Computed values

crystal & symmetry & method & surface formation energy [J m⁻²] \\
\hline
GeOsSe(100) slab & No. 31 & r2SCAN+rVV10 & 1.66 \\
AgGeInTe$_{4}$(100) slab & No. 82 & DFT-r2SCAN & 0.33 \\